Simulation summary

| Compound | Symmetry | System | Functional | Remark | Result |
|---|---|---|---|---|---|
| aqueous conversion of [Zr(C6H5O)(OH)3(H2O)2] (distorted octahedral, singlet, ligand bound by 1 phenolic O) to [Zr(C6H5O)(OH)3(H2O)3] (pentagonal bipyramidal, singlet, ligand bound by 1 phenolic O) | - | balanced by liquid water; ligand, in any protonation state: phenolate | PBE0-D3(BJ)/SMD//B3LYP-D4 with no outer waters | not checked against measurements | standard Gibbs energy difference (products − reactants) at 25 °C 42.5 kJ/mol |
| θ-Al2O3 | C2/m | Ga on Al's site next to a vacancy of O, charge -1, spin 1/2, on the Al site with 4 O at a mean 1.77 Å and the O site with 3 Al at a mean 1.79 Å, about C1 symmetry, nucleus: O with 2 Al at 1.80 to 1.84 Å and 1 Ga at 1.91 Å, 4.36 Å from the atom with the most spin | HSE06 hybrid DFT | - | integrated p spin density inside the atomic PAW sphere 0.028 electrons |
| polar orthorhombic (Pca21) Hf0.75Zr0.25O2 with Si on 3.12% of the cation sites | - | stress-free, one quasi-random Hf23Zr8SiO64 cell | HSE06 hybrid DFT | - | mean static dielectric constant at fixed strain 22.7; static k value along the long a-axis at fixed strain 19.2; κ along b (static, fixed strain) 25.1; static dielectric tensor component ε$_{33}$ at fixed strain, with 3 along the polar axis c 23.9 |
| amorphous In-Zn-O with In:Zn = 1:2 | - | O atom (bonded to 4 Zn; 3.26 Å from the defect) at an O vacancy (charge +2; the missing O was bonded to 1 In and 3 Zn; nearest metals Zn at 2.3 Å, In at 2.4 Å, Zn at 2.8 Å, Zn at 2.9 Å and Zn at 3.0 Å) | HSE06 on r2SCAN geometries | such values missed their lab check; a learned potential made the glass | ¹⁷O QCC (C_Q) 3.02 MHz |
| amorphous In-Zn-O with In:Zn = 1:5 | - | O atom (neighbours Zn at 1.97 Å (which has 4 O), Zn at 2.04 Å (4 O), Zn at 2.11 Å (4 O), In at 2.11 Å (5 O)), defect-free, melt-quenched sample 2, broadened by 1 eV, energy scale aligned to the experimental peak of ZnO | r2SCAN with a full core hole | not checked against measurements; a learned potential made the glass | maximum cross-section σ$_{max}$ of the 1st of 3 O K-edge absorption peaks 1.05 Mb; O K-edge absorption cross section at the 2nd of 3 peaks 1.03 Mb; oxygen K-edge X-ray absorption cross section at peak 3 of 3 0.46 Mb |
| rhombohedral lithium tantalate | R3c, rhombohedral | brittle cleavage parallel to the (10$\bar{1}$1) crystallographic plane, LiNbO$_{3}$-type, non-planar (corrugated) cut, the two halves interlocking by 0.60 Å, O-terminated on both sides | r2SCAN meta-GGA | - | longitudinal stiffness coefficient C$_{nnnn}$ along the plane normal n 247 GPa |
| unsupported w-ZnO(10$\bar{1}$0) film (P6_3mc, 6 cation layers) | - | 2×1, no adsorbates, 1 Ga_Zn + 1 N_O / 34 Å², dopants mid-film | r2SCAN+rVV10 | not checked against measurements | dopant-induced mean bond-vector change of cation layer 1 (counted from each surface and averaged over both faces) 0.01 Å; dopant-induced mean bond-vector change of cation layer 2 (counted from each surface and averaged over both faces) 0.03 Å; dopant-induced mean bond-vector change of cation layer 3 (counted from each surface and averaged over both faces) 0.07 Å |
| individual ruthenium adatom on a two-monolayer pseudomorphic zinc film on Cu(100) | - | - | RPBE | not checked against measurements; the search for paths was incomplete; a lower site may have been missed; the adatom is metastable, as it's lower once it enters or rearranges the surface; it may sink or react before it hops; the adatom is partly embedded, or the surface buckles under it; the added element's arrangement is assumed | E$_{a}$ for hopping along the second-fastest diffusion direction 0.505 eV; barrier for replacement of a surface-layer atom by the adatom (exchange process) 0.068 eV |
| NiSi(010) slab with one Ga atom substituted at the Ni site 5.0 Å below its Ni/Si-terminated surface | - | indexed with b < a < c | BEEF-vdW on rescaled rev-vdW-DF2 geometries | the same calculation in rev-vdW-DF2 missed its lab check on pure metals | substitution energy of Ga for Ni (Ga referenced to gas-phase GaH$_{3}$ minus 3/2 H$_{2}$, Ni to ferromagnetic bulk Ni) 1.05 eV |
| magnesium and tin co-doped GaN, hexagonal BN-like polymorph with planarity enforced, 4.17% and 4.17% of cation sites respectively | - | fully relaxed, single Ga$_{44}$Mg$_{2}$Sn$_{2}$N$_{48}$ SQS | r2SCAN meta-GGA | not checked against measurements | total energy relative to the wurtzite structure 456.3 meV per formula unit |
| surface step H$_{2}$* + O* → OH* + H* on an Ru(10$\bar{1}$5) slab carrying 8.9 preadsorbed O atoms per nm² | - | supercell area of 1.35 nm² | RPBE//rev-vdW-DF2 | the layer rearranges into a higher form than its reference, and a lower one may exist; the search may have missed a lower arrangement of the layer | ΔE‡ from the separately adsorbed reactants 0.55 eV |
| surface decomposition of SiFI2* to SiI2* + F* on the Si termination of Mo5Si3(110) | - | - | RPBE//rev-vdW-DF2 | not checked against measurements | reaction energy at infinite separation of the adsorbed species -0.48 eV |
| A-lanthana | - | substitutional Si impurity at the La site paired with a substitutional Si impurity at the La site, charge 0, C1 but nearly Cs symmetry, local vibrational mode: the highest of 6, mainly a stretch of O-Si | RPBE at r2SCAN's lattice | its lab check passed, but had no case like this | harmonic frequency ω 836 cm^-1 |
| Mo2C | Pbcn | Pt migration by the vacancy mechanism, on Mo's site, paired with a vacancy of Mo, axes a < c < b, rich limits set by the pure elements or spontaneous vacancies, ignoring other compounds | r2SCAN meta-GGA | this method missed its lab check; diffusion in real samples may be far faster | diffusion activation energy at the equilibrium vacancy concentration under Mo-rich conditions 4.79 eV; diffusion activation energy at the equilibrium vacancy concentration under C-rich conditions 4.54 eV |
| hexagonal AlTa$_{2}$C | P6$_{3}$/mmc, hexagonal | diffusion of interstitial Ni | HSE06 on r2SCAN geometries | not checked against measurements; a hybrid on so coarse a k-mesh is unreliable in a metal | E$_{m}$ in the (001) plane 1.06 eV |
| Zr segregated at the Σ7 (321)[$\bar{1}$11] symmetric tilt grain boundary in fcc Rh | - | segregation site: most open Rh, boundary area per solute atom = 0.81 nm² | r2SCAN meta-GGA | this method missed its lab check | segregation energy from substitutional solution in bulk rhodium (negative when the solute is bound) -0.40 eV |
| Si(100)-(2×1)-H phase with all dimers doubly occupied as H–Si–Si–H | - | band of the antisymmetric Si-C stretch of CH3 bonded to Si (mixed with the rock of CH3 bonded to Si; 2 modes per cell) at the reacting site after the step Si-H* + SiMe3(NMe2) → Si-SiMe3* + HNMe2, 1.2 nm² surface cell | DFT (PBEsol) | the product may have lower forms | harmonic freq. (intensity-weighted avg.) 671 cm^-1 |
| InSb (F-43m) with Mg on 6.25% of the In sites (9.0×10²⁰ cm⁻³) | - | periodic array of neutral dopants, at the undoped r2SCAN+rVV10 lattice, no spin-orbit coupling | r2SCAN meta-GGA | not checked against measurements | band velocity at the Fermi surface normalized to the undoped band's (corrected for the dopant array's band folding) 0.95; spectral weight of the band crossing E$_{F}$ after unfolding 96 %; Mg character of the band at the Fermi surface 0.5 %; band weight on replaced host atom (undoped, at FS) 1.4 % |
| amorphous W$_{50}$Si$_{20}$N$_{30}$ with one W atom replaced by Ge | - | average over sites | r2SCAN meta-GGA | not checked against measurements; a learned potential made the glass | energy of substitution with Ge and W chemical potentials taken from the bulk elements 1.50 eV |
| tetragonal zirconium orthosilicate | I4$_{1}$/amd, tetragonal | substitutional N impurity at the O site paired with a substitutional La impurity at the Zr site, charge 0, spin 1, about Cs symmetry, nucleus: O with 1 Si at 1.63 Å and 2 Zr at 2.15 to 2.30 Å, 2.59 Å from the atom with the most spin, mean of 2 alike | r2SCAN on HSE06 geometries | the ground state is unsure | ¹⁷O quadrupole coupling constant -2.18 MHz; Voronoi atomic spin population ρ 0.075 electrons |
| trigonal silicon dioxide | P3$_{1}$21, trigonal | brittle cleavage parallel to the (11$\bar{2}$0) crystallographic plane, α-quartz polymorph, O/O terminations, corrugated fracture surfaces overlapping by 1.05 Å along the plane normal | PBEsol on rescaled r2SCAN geometries | not checked against measurements; may be of another magnetic state; may depend on the slab's thickness | rigid W$_{sep}$ (both faces together, unrelaxed) 7.07 J m⁻² |
| reaction CpH* → cyclo[CCH2CHCHCH]* + H* on Hf/N-terminated HfN(100) | - | - | RPBE//rev-vdW-DF2 | - | forward activation barrier from the adsorbed reactant 1.48 eV; apparent activation energy relative to the gas-phase reactant 0.85 eV |
| the reactant complex of the gas-phase ligand exchange AlHCl2 + BH3 → AlH2Cl + BH2Cl | - | singlet | r2SCAN-D4//ωB97X-D3(BJ) | not checked against measurements | enthalpy relative to the separated reactants at 298 K -167.3 kJ/mol |
| H$_{3}$O⁺-mediated Si–C bond hydrolysis in Si(OH)$_{3}$–CH$_{3}$ (low-k SiCOH cluster model) in aqueous solution | - | with 4 extra water molecules treated explicitly, 1 mol L⁻¹ etchant, via a dissociative pathway | ωB97M-V/C-PCM//B3LYP-D4 | this method missed its lab check; a structure keeps a stray imaginary mode; probably too high, as the hydronium must stay beside the bond | effective activation Gibbs energy at 25 °C (maximum rise above the lowest preceding minimum, reactants included) 165.4 kJ/mol; log10 k (Eyring, per bond, k in s⁻¹, 25 °C, 1 M etchant) -16.2 |
| amorphous indium gallium zinc oxide with an atomic ratio of In:Ga:Zn = 5:1:6 | - | O atom (bonded to 1 In and 2 Zn at 1.94 to 2.12 Å), no defects, quench #7 | r2SCAN with semicore states | such values missed their lab check; a learned potential made the glass; the sign means little, as η is near 1 | ¹⁷O QCC (C_Q) 3.67 MHz |
| amorphous indium gallium zinc oxide with an atomic ratio of In:Ga:Zn = 2:1:3 | - | In atom (bonded to 5 O and 1 H; to 6 O without the defect; 2.16 Å from the defect) at an O vacancy holding one H (charge +1; as H on metal; the missing O was bonded to 2 In, 1 Ga and 1 Zn; nearest metals Ga at 1.7 Å, In at 2.2 Å, In at 2.5 Å, Zn at 2.5 Å and Ga at 3.2 Å) | r2SCAN meta-GGA | such values missed their lab check, which had only other elements; a learned potential made the glass | quadrupole coupling constant C_Q of ¹¹⁵In -216 MHz; quadrupole asymmetry parameter η 0.81 |
| o-hafnia | Pca2$_{1}$, orthorhombic | substitutional Y impurity at the Hf site paired with a substitutional Si impurity at the Hf site, charge -1, C1 symmetry, local vibrational mode: the highest of 3, mainly a stretch of O-Si | HSE06 at r2SCAN's lattice | its lab check passed, but had no case like this | harmonic frequency ω 847 cm^-1 |
| one Cl atom on free-standing graphene with a six-atom hole (one ring) whose 6 rim atoms each carry one H | - | - | r2SCAN+rVV10 | r2SCAN+rVV10 missed the one such barrier measured | TS energy for passing through the layer relative to the pristine-layer adatom 0.89 eV |
| Hf$_{2}$Si$_{2}$O$_{5}$N$_{2}$ (amorphous) | - | reaction Si-O + H2 → Si-H + H-O of one molecule with one Si-O bond, one low-TS site: 1.61 Å Si–O bond, target Si with 3 O and 1 N nearest neighbours, departing O with 1 Si and 1 Hf nearest neighbours at an angle of 97° to the bond | r2SCAN on r2SCAN+rVV10 geometries | barely checked against measurements; a learned potential made the glass; other bonds change too; probably about 0.2 eV too low, to judge by coupled cluster on molecules; the search is unsure in glasses with a metal; includes the molecule's move from another atom, where it may react more easily; the attacked bond doesn't fully break; a higher saddle may lie on the way | E$_{a}$ (from the molecule's lowest state next to the bond) 0.83 eV |
| Ti2AlC | P63/mmc | P trapped at a vacancy of C, P next to 6 Ti | PBEsol on rescaled r2SCAN geometries | not checked against measurements | vacancy trapping energy of interstitial phosphorus neglecting zero-point energy (positive when trapping is favorable) 1.69 eV; energy released when the vacancy captures an interstitial P atom (positive if exothermic, with r²SCAN zero-point correction) 1.66 eV |
| 4H-silicon carbide | - | substitutional vanadium impurity at the Si site paired with a substitutional B impurity at the Si site, lowest-energy configuration for each charge state | HSE06 hybrid DFT | the pair may not be bound; not checked against measurements | relaxation volume in charge state -2 with the Fermi level at the valence band maximum 0.0 Å^3; ΔV$_{rel}$ (q = -2, E$_{F}$ = E$_{C}$) -0.7 Å^3; strain derivative of the defect formation energy, dE_f/dε, for biaxial tension in the (001) plane, q = -2, E$_{F}$ at the VBM 32 meV/%; strain sensitivity of the defect formation energy under [100] uniaxial tensile stress, signed minimum over orientations (q = -2, Fermi level at VBM) 12 meV/%; max ∂E$_{form}$/∂ε for [100] uniaxial stress, tension positive, maximum taken over orientations, charge state q = -2, ε$_{F}$ = VBM 14 meV/% |
| alpha-gallium(III) nitride | - | substitutional Na impurity at the Ga site, charge -2, C3v symmetry, local vibrational mode: the 6th highest of 7, mostly of atoms other than the defect's Na, in a phonon gap | r2SCAN meta-GGA | - | highest single-atom kinetic energy fraction of the mode among 3 N neighbors at 2.19 Å from the defect Na atom 0.26; mode kinetic energy fraction on N at 2.19 Å from the defect Na atom (2nd highest value among 3 such neighbors) 0.22; proportion of the vibrational mode's kinetic energy carried by an N neighbour 2.19 Å away from the Na of the defect (3rd greatest share of 3 such neighbours) 0.21; normalized kinetic energy distribution (KED) weight in the mode for a neighboring N atom 2.20 Å away from the defect's Na 0.06 |